Computed values

gaseous MoF3, 10 Pa in 100 Pa of N2 / unimolecular rate theory on PBE0-D3(BJ) (remark: the same calculation in ωB97M-V missed its lab check on main-group rates) / log10 of an upper bound on the total one-step unimolecular decomposition rate in s⁻¹ at 100 °C -57.7 / log10 of an upper bound on the total one-step unimolecular decomposition rate in s⁻¹ at 200 °C -42.7 / log10 of an upper bound on the total one-step unimolecular decomposition rate in s⁻¹ at 300 °C -33.0 / log10 of an upper bound on the total one-step unimolecular decomposition rate in s⁻¹ at 400 °C -26.3
gaseous SiBr4, 10 Pa in 100 Pa of N2 / unimolecular rate theory on ωB97M(2)//PBE0-D3(BJ) (remark: the same calculation in ωB97M-V missed its lab check on main-group rates) / log10 of an upper bound on the total one-step unimolecular decomposition rate in s⁻¹ at 100 °C -34.4 / log10 of an upper bound on the total one-step unimolecular decomposition rate in s⁻¹ at 200 °C -23.9 / log10 of an upper bound on the total one-step unimolecular decomposition rate in s⁻¹ at 300 °C -17.3 / log10 of an upper bound on the total one-step unimolecular decomposition rate in s⁻¹ at 400 °C -12.7
gaseous MoO2Cl, 10 Pa in 100 Pa of N2 / unimolecular rate theory on r2SCAN-D4//PBE0-D3(BJ) (remark: the same calculation in ωB97M-V missed its lab check on main-group rates) / log10 of an upper bound on the total one-step unimolecular decomposition rate in s⁻¹ at 100 °C -49.2 / log10 of an upper bound on the total one-step unimolecular decomposition rate in s⁻¹ at 200 °C -36.1 / log10 of an upper bound on the total one-step unimolecular decomposition rate in s⁻¹ at 300 °C -27.7 / log10 of an upper bound on the total one-step unimolecular decomposition rate in s⁻¹ at 400 °C -21.8
gaseous CH3C(CH3)NCCH, 10 Pa in 100 Pa of N2 / unimolecular rate theory on ωB97M-V//PBE0-D3(BJ) (remark: this method missed its lab check on main-group rates; faster routes may be missing) / log10 of an upper bound on the total one-step unimolecular decomposition rate in s⁻¹ at 100 °C -34.3 / log10 of an upper bound on the total one-step unimolecular decomposition rate in s⁻¹ at 200 °C -23.5 / log10 of an upper bound on the total one-step unimolecular decomposition rate in s⁻¹ at 300 °C -16.4 / log10 of an upper bound on the total one-step unimolecular decomposition rate in s⁻¹ at 400 °C -11.3 / temperature at which the maximum estimate of the total one-step unimolecular dissociation rate reaches 0.01 s⁻¹ 705 °C
gaseous AlF3, 10 Pa in 100 Pa of N2 / unimolecular rate theory on ωB97M-V//PBE0-D3(BJ) (remark: this method missed its lab check on main-group rates) / log10 of an upper bound on the total one-step unimolecular decomposition rate in s⁻¹ at 100 °C -75.3 / log10 of an upper bound on the total one-step unimolecular decomposition rate in s⁻¹ at 200 °C -56.6 / log10 of an upper bound on the total one-step unimolecular decomposition rate in s⁻¹ at 300 °C -44.4 / log10 of an upper bound on the total one-step unimolecular decomposition rate in s⁻¹ at 400 °C -35.9
gaseous dmbd, 10 Pa in 100 Pa of N2, dmbd: 2,3-dimethylbutadiene / unimolecular rate theory on r2SCAN-D4//PBE0-D3(BJ) (remark: the same calculation in ωB97M-V missed its lab check on main-group rates; faster routes may be missing) / log10 of an upper bound on the total one-step unimolecular decomposition rate in s⁻¹ at 100 °C -27.7 / log10 of an upper bound on the total one-step unimolecular decomposition rate in s⁻¹ at 200 °C -17.6 / log10 of an upper bound on the total one-step unimolecular decomposition rate in s⁻¹ at 300 °C -11.0 / log10 of an upper bound on the total one-step unimolecular decomposition rate in s⁻¹ at 400 °C -6.3 / temperature at which the maximum estimate of the total one-step unimolecular dissociation rate reaches 0.01 s⁻¹ 530 °C
gaseous WOBr4, 10 Pa in 100 Pa of N2 / unimolecular rate theory on PBE0-D3(BJ) (remark: the same calculation in ωB97M-V missed its lab check on main-group rates) / log10 of an upper bound on the total one-step unimolecular decomposition rate in s⁻¹ at 100 °C -11.6 / log10 of an upper bound on the total one-step unimolecular decomposition rate in s⁻¹ at 200 °C -6.0 / log10 of an upper bound on the total one-step unimolecular decomposition rate in s⁻¹ at 300 °C -2.6 / log10 of an upper bound on the total one-step unimolecular decomposition rate in s⁻¹ at 400 °C -0.4 / temperature at which the maximum estimate of the total one-step unimolecular dissociation rate reaches 0.01 s⁻¹ 325 °C
gaseous SiCl2, 10 Pa in 100 Pa of N2 / unimolecular rate theory on ωB97M-V//PBE0-D3(BJ) (remark: this method missed its lab check on main-group rates) / log10 of an upper bound on the total one-step unimolecular decomposition rate in s⁻¹ at 100 °C -51.5 / log10 of an upper bound on the total one-step unimolecular decomposition rate in s⁻¹ at 200 °C -38.6 / log10 of an upper bound on the total one-step unimolecular decomposition rate in s⁻¹ at 300 °C -30.2 / log10 of an upper bound on the total one-step unimolecular decomposition rate in s⁻¹ at 400 °C -24.3
gaseous Pt(CH3)3Cp, 10 Pa in 100 Pa of N2 / unimolecular rate theory on r2SCAN-D4//PBE0-D3(BJ) (remark: the same calculation in ωB97M-V missed its lab check on main-group rates; faster routes may be missing) / log10 of an upper bound on the total one-step unimolecular decomposition rate in s⁻¹ at 100 °C -9.6 / log10 of an upper bound on the total one-step unimolecular decomposition rate in s⁻¹ at 200 °C -3.7 / log10 of an upper bound on the total one-step unimolecular decomposition rate in s⁻¹ at 300 °C 0.2 / log10 of an upper bound on the total one-step unimolecular decomposition rate in s⁻¹ at 400 °C 2.9 / temperature at which the maximum estimate of the total one-step unimolecular dissociation rate reaches 0.01 s⁻¹ 240 °C
gaseous CHCCHCO, 10 Pa in 100 Pa of N2 / unimolecular rate theory on CCSD(T)//PBE0-D3(BJ) (remark: the same calculation in ωB97M-V missed its lab check on main-group rates; faster routes may be missing; the fastest channel needs a change of spin, so may be far slower) / log10 of an upper bound on the total one-step unimolecular decomposition rate in s⁻¹ at 100 °C -13.9 / log10 of an upper bound on the total one-step unimolecular decomposition rate in s⁻¹ at 200 °C -8.0 / log10 of an upper bound on the total one-step unimolecular decomposition rate in s⁻¹ at 300 °C -4.3 / log10 of an upper bound on the total one-step unimolecular decomposition rate in s⁻¹ at 400 °C -1.8 / temperature at which the maximum estimate of the total one-step unimolecular dissociation rate reaches 0.01 s⁻¹ 390 °C
gaseous Ru(CO)5, 10 Pa in 100 Pa of N2 / unimolecular rate theory on ωB97M-V//PBE0-D3(BJ) (remark: this method missed its lab check on main-group rates) / log10 of an upper bound on the total one-step unimolecular decomposition rate in s⁻¹ at 100 °C 0.8 / log10 of an upper bound on the total one-step unimolecular decomposition rate in s⁻¹ at 200 °C 3.6 / log10 of an upper bound on the total one-step unimolecular decomposition rate in s⁻¹ at 300 °C 5.0 / log10 of an upper bound on the total one-step unimolecular decomposition rate in s⁻¹ at 400 °C 5.8 / temperature at which the maximum estimate of the total one-step unimolecular dissociation rate reaches 0.01 s⁻¹ 45 °C
gaseous Ru(C2H5)Cp(CO)2, 10 Pa in 100 Pa of N2 / unimolecular rate theory on r2SCAN-D4//PBE0-D3(BJ) (remark: the same calculation in ωB97M-V missed its lab check on main-group rates) / log10 of an upper bound on the total one-step unimolecular decomposition rate in s⁻¹ at 100 °C -6.5 / log10 of an upper bound on the total one-step unimolecular decomposition rate in s⁻¹ at 200 °C -1.3 / log10 of an upper bound on the total one-step unimolecular decomposition rate in s⁻¹ at 300 °C 2.2 / log10 of an upper bound on the total one-step unimolecular decomposition rate in s⁻¹ at 400 °C 4.6 / temperature at which the maximum estimate of the total one-step unimolecular dissociation rate reaches 0.01 s⁻¹ 185 °C
gaseous cyclo[CH(CH3)CH2CH2CH2CH2CH2], 10 Pa in 100 Pa of N2 / unimolecular rate theory on ωB97M-V//PBE0-D3(BJ) (remark: this method missed its lab check on main-group rates; faster routes may be missing) / log10 of an upper bound on the total one-step unimolecular decomposition rate in s⁻¹ at 100 °C -32.9 / log10 of an upper bound on the total one-step unimolecular decomposition rate in s⁻¹ at 200 °C -21.9 / log10 of an upper bound on the total one-step unimolecular decomposition rate in s⁻¹ at 300 °C -14.6 / log10 of an upper bound on the total one-step unimolecular decomposition rate in s⁻¹ at 400 °C -9.6 / temperature at which the maximum estimate of the total one-step unimolecular dissociation rate reaches 0.01 s⁻¹ 640 °C
gaseous TiCl3, 10 Pa in 100 Pa of N2 / unimolecular rate theory on CCSD(T)//PBE0-D3(BJ) (remark: the same calculation in ωB97M-V missed its lab check on main-group rates) / log10 of an upper bound on the total one-step unimolecular decomposition rate in s⁻¹ at 100 °C -46.4 / log10 of an upper bound on the total one-step unimolecular decomposition rate in s⁻¹ at 200 °C -33.9 / log10 of an upper bound on the total one-step unimolecular decomposition rate in s⁻¹ at 300 °C -25.8 / log10 of an upper bound on the total one-step unimolecular decomposition rate in s⁻¹ at 400 °C -20.2
gaseous Al(CH3)I2, 10 Pa in 100 Pa of N2 / unimolecular rate theory on ωB97M-V//PBE0-D3(BJ) (remark: this method missed its lab check on main-group rates) / log10 of an upper bound on the total one-step unimolecular decomposition rate in s⁻¹ at 100 °C -29.4 / log10 of an upper bound on the total one-step unimolecular decomposition rate in s⁻¹ at 200 °C -19.5 / log10 of an upper bound on the total one-step unimolecular decomposition rate in s⁻¹ at 300 °C -13.2 / log10 of an upper bound on the total one-step unimolecular decomposition rate in s⁻¹ at 400 °C -8.9 / temperature at which the maximum estimate of the total one-step unimolecular dissociation rate reaches 0.01 s⁻¹ 685 °C
gaseous Co(CO)3(NO), 10 Pa in 100 Pa of N2 / unimolecular rate theory on ωB97M-V//PBE0-D3(BJ) (remark: this method missed its lab check on main-group rates; spin-contaminated) / log10 of an upper bound on the total one-step unimolecular decomposition rate in s⁻¹ at 100 °C 0.6 / log10 of an upper bound on the total one-step unimolecular decomposition rate in s⁻¹ at 200 °C 3.1 / log10 of an upper bound on the total one-step unimolecular decomposition rate in s⁻¹ at 300 °C 4.5 / log10 of an upper bound on the total one-step unimolecular decomposition rate in s⁻¹ at 400 °C 5.4 / temperature at which the maximum estimate of the total one-step unimolecular dissociation rate reaches 0.01 s⁻¹ 40 °C
gaseous Al(CH3)2I, 10 Pa in 100 Pa of N2 / unimolecular rate theory on r2SCAN-D4//PBE0-D3(BJ) (remark: the same calculation in ωB97M-V missed its lab check on main-group rates) / log10 of an upper bound on the total one-step unimolecular decomposition rate in s⁻¹ at 100 °C -25.8 / log10 of an upper bound on the total one-step unimolecular decomposition rate in s⁻¹ at 200 °C -16.5 / log10 of an upper bound on the total one-step unimolecular decomposition rate in s⁻¹ at 300 °C -10.4 / log10 of an upper bound on the total one-step unimolecular decomposition rate in s⁻¹ at 400 °C -6.2 / temperature at which the maximum estimate of the total one-step unimolecular dissociation rate reaches 0.01 s⁻¹ 545 °C
gaseous SiI3CH2CHCH2, 10 Pa in 100 Pa of N2 / unimolecular rate theory on ωB97M-V//PBE0-D3(BJ) (remark: this method missed its lab check on main-group rates; faster routes may be missing) / log10 of an upper bound on the total one-step unimolecular decomposition rate in s⁻¹ at 100 °C -21.9 / log10 of an upper bound on the total one-step unimolecular decomposition rate in s⁻¹ at 200 °C -13.2 / log10 of an upper bound on the total one-step unimolecular decomposition rate in s⁻¹ at 300 °C -7.5 / log10 of an upper bound on the total one-step unimolecular decomposition rate in s⁻¹ at 400 °C -3.6 / temperature at which the maximum estimate of the total one-step unimolecular dissociation rate reaches 0.01 s⁻¹ 450 °C
gaseous AlCl2F, 10 Pa in 100 Pa of N2 / unimolecular rate theory on CCSD(T)//PBE0-D3(BJ) (remark: the same calculation in ωB97M-V missed its lab check on main-group rates) / log10 of an upper bound on the total one-step unimolecular decomposition rate in s⁻¹ at 100 °C -52.8 / log10 of an upper bound on the total one-step unimolecular decomposition rate in s⁻¹ at 200 °C -38.9 / log10 of an upper bound on the total one-step unimolecular decomposition rate in s⁻¹ at 300 °C -30.0 / log10 of an upper bound on the total one-step unimolecular decomposition rate in s⁻¹ at 400 °C -23.7
gaseous CH3CHCO, 10 Pa in 100 Pa of N2 / unimolecular rate theory on ωB97M(2)//PBE0-D3(BJ) (remark: the same calculation in ωB97M-V missed its lab check on main-group rates; faster routes may be missing; the fastest channel needs a change of spin, so may be far slower) / log10 of an upper bound on the total one-step unimolecular decomposition rate in s⁻¹ at 100 °C -25.2 / log10 of an upper bound on the total one-step unimolecular decomposition rate in s⁻¹ at 200 °C -16.5 / log10 of an upper bound on the total one-step unimolecular decomposition rate in s⁻¹ at 300 °C -10.9 / log10 of an upper bound on the total one-step unimolecular decomposition rate in s⁻¹ at 400 °C -7.1 / temperature at which the maximum estimate of the total one-step unimolecular dissociation rate reaches 0.01 s⁻¹ 615 °C
gaseous CH3CH2CCH, 10 Pa in 100 Pa of N2 / unimolecular rate theory on PBE0-D3(BJ) (remark: the same calculation in ωB97M-V missed its lab check on main-group rates; faster routes may be missing) / log10 of an upper bound on the total one-step unimolecular decomposition rate in s⁻¹ at 100 °C -25.6 / log10 of an upper bound on the total one-step unimolecular decomposition rate in s⁻¹ at 200 °C -16.3 / log10 of an upper bound on the total one-step unimolecular decomposition rate in s⁻¹ at 300 °C -10.3 / log10 of an upper bound on the total one-step unimolecular decomposition rate in s⁻¹ at 400 °C -6.2 / temperature at which the maximum estimate of the total one-step unimolecular dissociation rate reaches 0.01 s⁻¹ 555 °C
gaseous W(CH3)6, 10 Pa in 100 Pa of N2 / unimolecular rate theory on CCSD(T)//PBE0-D3(BJ) (remark: the same calculation in ωB97M-V missed its lab check on main-group rates) / log10 of an upper bound on the total one-step unimolecular decomposition rate in s⁻¹ at 100 °C -1.9 / log10 of an upper bound on the total one-step unimolecular decomposition rate in s⁻¹ at 200 °C 2.6 / log10 of an upper bound on the total one-step unimolecular decomposition rate in s⁻¹ at 300 °C 5.3 / log10 of an upper bound on the total one-step unimolecular decomposition rate in s⁻¹ at 400 °C 6.3 / temperature at which the maximum estimate of the total one-step unimolecular dissociation rate reaches 0.01 s⁻¹ 100 °C
gaseous cyclo[C(CH2CH3)(SiI3)CHCHCHCH], 10 Pa in 100 Pa of N2 / unimolecular rate theory on ωB97M(2)//PBE0-D3(BJ) (remark: the same calculation in ωB97M-V missed its lab check on main-group rates; faster routes may be missing) / log10 of an upper bound on the total one-step unimolecular decomposition rate in s⁻¹ at 100 °C -18.9 / log10 of an upper bound on the total one-step unimolecular decomposition rate in s⁻¹ at 200 °C -10.5 / log10 of an upper bound on the total one-step unimolecular decomposition rate in s⁻¹ at 300 °C -5.0 / log10 of an upper bound on the total one-step unimolecular decomposition rate in s⁻¹ at 400 °C -1.2 / temperature at which the maximum estimate of the total one-step unimolecular dissociation rate reaches 0.01 s⁻¹ 375 °C
gaseous CH3CHCHCCH, 10 Pa in 100 Pa of N2 / unimolecular rate theory on r2SCAN-D4//PBE0-D3(BJ) (remark: the same calculation in ωB97M-V missed its lab check on main-group rates; faster routes may be missing) / log10 of an upper bound on the total one-step unimolecular decomposition rate in s⁻¹ at 100 °C -28.1 / log10 of an upper bound on the total one-step unimolecular decomposition rate in s⁻¹ at 200 °C -18.7 / log10 of an upper bound on the total one-step unimolecular decomposition rate in s⁻¹ at 300 °C -12.5 / log10 of an upper bound on the total one-step unimolecular decomposition rate in s⁻¹ at 400 °C -8.1 / temperature at which the maximum estimate of the total one-step unimolecular dissociation rate reaches 0.01 s⁻¹ 615 °C
gaseous AlI, 10 Pa in 100 Pa of N2 / unimolecular rate theory on ωB97M(2)//PBE0-D3(BJ) (remark: the same calculation in ωB97M-V missed its lab check on main-group rates) / log10 of an upper bound on the total one-step unimolecular decomposition rate in s⁻¹ at 100 °C -43.1 / log10 of an upper bound on the total one-step unimolecular decomposition rate in s⁻¹ at 200 °C -32.6 / log10 of an upper bound on the total one-step unimolecular decomposition rate in s⁻¹ at 300 °C -25.8 / log10 of an upper bound on the total one-step unimolecular decomposition rate in s⁻¹ at 400 °C -20.9
gaseous CH3C(CH2)OH, 10 Pa in 100 Pa of N2 / unimolecular rate theory on PBE0-D3(BJ) (remark: the same calculation in ωB97M-V missed its lab check on main-group rates; faster routes may be missing) / log10 of an upper bound on the total one-step unimolecular decomposition rate in s⁻¹ at 100 °C -30.3 / log10 of an upper bound on the total one-step unimolecular decomposition rate in s⁻¹ at 200 °C -20.3 / log10 of an upper bound on the total one-step unimolecular decomposition rate in s⁻¹ at 300 °C -13.8 / log10 of an upper bound on the total one-step unimolecular decomposition rate in s⁻¹ at 400 °C -9.2 / temperature at which the maximum estimate of the total one-step unimolecular dissociation rate reaches 0.01 s⁻¹ 655 °C
gaseous AlH2(iPr-amd), 10 Pa in 100 Pa of N2, iPr-amd: N,N'-diisopropylacetamidinate / unimolecular rate theory on ωB97M-V//PBE0-D3(BJ) (remark: this method missed its lab check on main-group rates) / log10 of an upper bound on the total one-step unimolecular decomposition rate in s⁻¹ at 100 °C -18.8 / log10 of an upper bound on the total one-step unimolecular decomposition rate in s⁻¹ at 200 °C -12.1 / log10 of an upper bound on the total one-step unimolecular decomposition rate in s⁻¹ at 300 °C -7.8 / log10 of an upper bound on the total one-step unimolecular decomposition rate in s⁻¹ at 400 °C -4.6 / temperature at which the maximum estimate of the total one-step unimolecular dissociation rate reaches 0.01 s⁻¹ 500 °C
gaseous AlBrCl2, 10 Pa in 100 Pa of N2 / unimolecular rate theory on ωB97M-V//PBE0-D3(BJ) (remark: this method missed its lab check on main-group rates) / log10 of an upper bound on the total one-step unimolecular decomposition rate in s⁻¹ at 100 °C -43.0 / log10 of an upper bound on the total one-step unimolecular decomposition rate in s⁻¹ at 200 °C -31.2 / log10 of an upper bound on the total one-step unimolecular decomposition rate in s⁻¹ at 300 °C -23.6 / log10 of an upper bound on the total one-step unimolecular decomposition rate in s⁻¹ at 400 °C -18.4
gaseous PtF4, 10 Pa in 100 Pa of N2 / unimolecular rate theory on r2SCAN-D4//PBE0-D3(BJ) (remark: the same calculation in ωB97M-V missed its lab check on main-group rates; spin-orbit coupling is treated only roughly) / log10 of an upper bound on the total one-step unimolecular decomposition rate in s⁻¹ at 100 °C -30.5 / log10 of an upper bound on the total one-step unimolecular decomposition rate in s⁻¹ at 200 °C -21.0 / log10 of an upper bound on the total one-step unimolecular decomposition rate in s⁻¹ at 300 °C -15.0 / log10 of an upper bound on the total one-step unimolecular decomposition rate in s⁻¹ at 400 °C -10.8
gaseous MoOBr, 10 Pa in 100 Pa of N2 / unimolecular rate theory on ωB97M-V//PBE0-D3(BJ) (remark: this method missed its lab check on main-group rates) / log10 of an upper bound on the total one-step unimolecular decomposition rate in s⁻¹ at 100 °C -44.9 / log10 of an upper bound on the total one-step unimolecular decomposition rate in s⁻¹ at 200 °C -33.4 / log10 of an upper bound on the total one-step unimolecular decomposition rate in s⁻¹ at 300 °C -26.0 / log10 of an upper bound on the total one-step unimolecular decomposition rate in s⁻¹ at 400 °C -20.8
gaseous IrI3, 10 Pa in 100 Pa of N2 / unimolecular rate theory on r2SCAN-D4//PBE0-D3(BJ) (remark: the same calculation in ωB97M-V missed its lab check on main-group rates; a ground state's spin is unsure; spin-orbit coupling is treated only roughly) / log10 of an upper bound on the total one-step unimolecular decomposition rate in s⁻¹ at 100 °C -12.0 / log10 of an upper bound on the total one-step unimolecular decomposition rate in s⁻¹ at 200 °C -7.1 / log10 of an upper bound on the total one-step unimolecular decomposition rate in s⁻¹ at 300 °C -4.0 / log10 of an upper bound on the total one-step unimolecular decomposition rate in s⁻¹ at 400 °C -1.9 / temperature at which the maximum estimate of the total one-step unimolecular dissociation rate reaches 0.01 s⁻¹ 395 °C
gaseous MoH2Cp2, 10 Pa in 100 Pa of N2 / unimolecular rate theory on ωB97M-V//PBE0-D3(BJ) (remark: this method missed its lab check on main-group rates; the fastest channel needs a change of spin, so may be far slower; spin-contaminated) / log10 of an upper bound on the total one-step unimolecular decomposition rate in s⁻¹ at 100 °C -5.7 / log10 of an upper bound on the total one-step unimolecular decomposition rate in s⁻¹ at 200 °C -1.3 / log10 of an upper bound on the total one-step unimolecular decomposition rate in s⁻¹ at 300 °C 1.6 / log10 of an upper bound on the total one-step unimolecular decomposition rate in s⁻¹ at 400 °C 3.7 / temperature at which the maximum estimate of the total one-step unimolecular dissociation rate reaches 0.01 s⁻¹ 180 °C